| Compound | Space group | System | Theory | Remark | Specific surface energy [J m-2] |
|---|---|---|---|---|---|
| ZrNb2CN2 | I4/mmm | (001) surface, 13.3 Å film | PBE | doubtful: it includes the strain energy of another functional's geometry | 1.04 |
| HfSnO$_{4}$(100) surface | Cmmm | 10.2 Å slab | r²SCAN | - | 1.28 |
| (11-20)-oriented ordered ZnS0.25Se0.25Te0.5 surface | P3m1 | 8.2 Å thick film | SevenNet-l3i5 (machine-learned potential) | - | 0.17 |
| LuAuGe | P63mc | (11-20) surface, 4.3 Å film | PBE | doubtful: it includes the strain energy of another functional's geometry | 1.19 |